When Mn2O6TcTi [P-1] is calculated with r2SCAN+U, the ρ is 5.29 g/cc and the formation energy ΔE_cp relative to the most competing phases is 9 meV per atom.

We ran r2SCAN on La2N [R-3m] and found that its ρ is 6.07 g/cc, its cohesive energy is 5.23 eV per atom and its electronic DOS g(E_F) is 0.479 per eV per atom.

We ran r2SCAN+U on CeO4U [R-3m] and found that its ρ is 8.90 g/cc and its formation energy ΔE_cp relative to the most competing phases is -9 meV per atom.

When Be2Ru [P-62m] (without spin polarization) is calculated with r2SCAN, the ρ is 6.94 g/cc, the cohesive energy is 5.06 eV per atom and the electronic DOS g(E_F) is 0.099 per eV per atom.

When BeMnSiO4 [I-4] is calculated with r2SCAN+U, the ρ is 3.46 g/cc and the formation energy ΔE_cp relative to the most competing phases is 11 meV per atom.

When CuPdPt2 [P4/mmm] is calculated with r2SCAN, the ρ is 16.25 g/cc, the formation energy ΔE_cp relative to the most competing phases is 12 meV per atom, the cohesive energy is 4.94 eV per atom and the electronic DOS g(E_F) is 0.87 per eV per atom.

When Ce10Co2Si5 [I422] is calculated with r2SCAN, the ρ is 6.71 g/cc, the cohesive energy is 4.74 eV per atom and the electronic DOS g(E_F) is 0.83 per eV per atom.

When lithium chromate (Li2CrO4) [Fd-3m] is calculated with r2SCAN, the ρ is 3.18 g/cc, the formation energy ΔE_cp relative to the most competing phases is 23 meV per atom and the cohesive energy is 4.69 eV per atom. Experiment gives Li2CrO4 (phenacite structure, R-3) a density of 2.426 g/cm³.

When (C2H6O)(Cl2) [P2/c] is calculated with r2SCAN+D4, the ρ is 1.47 g/cc and the formation energy ΔE_cp relative to the most competing phases is 302 meV per atom.

We ran r2SCAN+rVV10 on As4Cs3Sb4Zn8 [P4/mmm] and found that its ρ is 5.27 g/cc, its formation energy ΔE_cp relative to the most competing phases is 40 meV per atom, its cohesive energy is 2.39 eV per atom and its electronic DOS g(E_F) is 0.18 per eV per atom.

We ran r2SCAN+rVV10 on KMgN [P4/nmm] and found that its ρ is 2.72 g/cc, its formation energy ΔE_cp relative to the most competing phases is 168 meV per atom and its cohesive energy is 2.92 eV per atom.

When K4S7Sb2 [Fmm2] is calculated with r2SCAN+rVV10, the ρ is 2.72 g/cc, the formation energy ΔE_cp relative to the most competing phases is 90 meV per atom and the cohesive energy is 3.21 eV per atom.

We ran r2SCAN on Ba2NO3Ta [Cmc21] (without spin polarization) and found that its ρ is 7.53 g/cc and its cohesive energy is 6.37 eV per atom.

When F6LiNiRb2 [C2/m] is calculated with r2SCAN+U, the ρ is 4.23 g/cc and the formation energy ΔE_cp relative to the most competing phases is 18 meV per atom.

We ran r2SCAN on FeIr3Y2 [P63/mmc] and found that its ρ is 12.78 g/cc, its cohesive energy is 6.46 eV per atom and its electronic DOS g(E_F) is 0.603 per eV per atom.

When HfPt2 [I4/mmm] is calculated with r2SCAN, the ρ is 18.33 g/cc, the formation energy ΔE_cp relative to the most competing phases is 66 meV per atom, the cohesive energy is 7.02 eV per atom and the electronic DOS g(E_F) is 0.51 per eV per atom.

We ran r2SCAN+D4 on alpha-hafnium nitride iodide and found that its ρ is 7.32 g/cc and its formation energy ΔE_cp relative to the most competing phases is -123 meV per atom.

We ran r2SCAN on IrLiMgSn [F-43m] and found that its ρ is 8.78 g/cc, its formation energy ΔE_cp relative to the most competing phases is -47 meV per atom, its cohesive energy is 3.91 eV per atom and its electronic DOS g(E_F) is 0.40 per eV per atom.

We ran r2SCAN on F6GaRb2Tl [P21/c] (without spin polarization) and found that its ρ is 5.13 g/cc and its cohesive energy is 3.98 eV per atom.

When As2F4 [Pnnm] is calculated with r2SCAN+D4, the ρ is 3.76 g/cc and the formation energy ΔE_cp relative to the most competing phases is 175 meV per atom.

We ran r2SCAN on H6Li3Ni [Fm-3m] and found that its ρ is 1.91 g/cc, its formation energy ΔE_cp relative to the most competing phases is 81 meV per atom, its cohesive energy is 2.59 eV per atom and its electronic DOS g(E_F) is 0.10 per eV per atom.

When Co15Lu2Mg2 [P-3m1] is calculated with r2SCAN, the ρ is 8.52 g/cc, the formation energy ΔE_cp relative to the most competing phases is 61 meV per atom, the cohesive energy is 4.39 eV per atom and the electronic DOS g(E_F) is 0.67 per eV per atom.

We ran PBE on Ta2V6Zr [P-3m1] and found that its ρ is 8.97 g/cc, its cohesive energy is 6.14 eV per atom and its electronic DOS g(E_F) is 1.59 per eV per atom.

When LaNaSe2 [R-3m] is calculated with r2SCAN+rVV10, the ρ is 4.74 g/cc, the formation energy ΔE_cp relative to the most competing phases is -44 meV per atom and the cohesive energy is 4.70 eV per atom.